DFT results

crystal, space group, case, method, remark, surface energy [J/m²]
ThCuSi, #194, (10-13) slab, r²SCAN, -, 1.62
IrB2, #12, (11-1) slab, r²SCAN+rVV10, -, 2.07
NiPtGe, #62, "(100) slab, spin-unpolarized", r²SCAN, -, 1.36
RhO2H, #166, (0001) slab, r²SCAN+rVV10, -, 0.81
Sc2Hf9N12, R-3m, (0001) surface, r²SCAN, -, 0.11
LiBeN, #129, (001) slab, r²SCAN, -, 0.83
CsRu2P2, #123, (001) slab, r²SCAN+rVV10, perhaps lowered by a distortion, 0.50
h-W2N3, -, (0001) slab, r²SCAN, -, 0.05
PtGa, #194, (10-10) slab, r²SCAN, -, 1.07
SrAlGe, #187, (10-12) slab, GGA-PBE, -, 0.76
Rh2Ge, #62, (001) slab, r²SCAN, -, 1.95
ThNH, Pnma, (301) surface, r²SCAN+rVV10, -, 1.29
DyNiIn, #189, "(20-21) slab, spin-unpolarized", r²SCAN, -, 1.27
AlSbO4, #18, (101) slab, r²SCAN+rVV10, -, 1.63
SrAgSF, #129, (102) slab, r²SCAN, -, 0.56
NaCa4HO4, #87, (110) slab, r²SCAN+rVV10, -, 0.97
HfSiO4, I41/amd, (110) surface, r²SCAN, -, 1.51
Al4Hf3S12, C2/m, (001) surface, r²SCAN+rVV10, -, 0.11
Hf5N6, R-3m, (0001) surface, r²SCAN, -, 0.03
Ba2ZnAsN, #123, (111) slab, r²SCAN+rVV10, perhaps lowered by a distortion, 0.51
La2AgAu, #225, (211) slab, GGA-PBE, -, 0.77
ZrNiSn half-Heusler, -, "(331) slab, spin-unpolarized", r²SCAN+rVV10, may be polar, 2.32
BaCuSi, #194, (11-20) slab, GGA-PBE, -, 0.70
CsAu5Sn4, #164, (10-12) slab, GGA-PBE, -, 0.18
Ac, #225, (111) slab, r²SCAN, -, 0.63
LiMgPtSn, #216, (110) slab, r²SCAN, -, 0.92
RbAu4Sn5, #82, "(100) slab, a different cut", r²SCAN, perhaps lowered by a distortion, 0.46
PdInCl7, #12, (111) slab, r²SCAN+rVV10, -, 0.19
YTiO2N, #9, (21-1) slab, r²SCAN, -, 1.46
Rb3ScAs2, #72, (110) slab, r²SCAN+rVV10, -, 0.36
Si3BC3P, #156, (0001) slab, r²SCAN, may be polar, 3.21
RbSr4Ge5, #63, (010) slab, GGA-PBE, -, 0.06